Calculated properties

HSE06+D3(BJ) run on V_S–2F complex near the a-HfO2/monolayer WS2 interface, defect depth 1.5 Å from interface 1, host monolayer WS2 (remark: one site in one model; this method missed its lab check) finished: Fermi contact coupling of 183W at the atom carrying the most spin, charge state -3 = -27.3 MHz